Calculated properties

crystal	space group	case	method	result
alpha-silicon nitride	-	phosphorus-on-nitrogen substitution, on the 6c site with 3 Si neighbours at a mean 1.73 Å	r2SCAN	distance between P and its nearest neighbor Si in the -2 charge state 2.06 Å; displacement of P from the lattice site in charge state -2 0.49 Å
sinoite (disilicon dinitride oxide)	-	phosphorus-on-oxygen substitution	HSE06	distance between P and its nearest neighbor Si in the 0 charge state 2.16 Å; displacement of P from the lattice site in charge state 0 0.95 Å; distance between P and its nearest neighbor Si in the -1 charge state 2.10 Å; displacement of P from the lattice site in charge state -1 0.93 Å
c-silicon	-	phosphorus interstitial	HSE06	distance between P and its nearest neighbor Si in the 0 charge state 2.15 Å; distance between P and its nearest neighbor Si in the -1 charge state 2.12 Å
hafnium orthosilicate	I41/amd	phosphorus-on-oxygen substitution	DD-RSH-CAM	distance between P and its nearest neighbor Si in the -1 charge state 2.00 Å; displacement of P from the lattice site in charge state -1 0.42 Å